First-principles data

HfMoP (P-62m) was studied in r²SCAN (remark: without LO-TO splitting), where its highest zone-center phonon equals 406 cm-1. orthorhombic Ca4Mn2O7 (#64) (300 K) was studied in r2SCAN+U, where its frequency below which heat is carried (50%) equals 58 cm-1 and its frequency below which heat is carried (90%) equals 308 cm-1.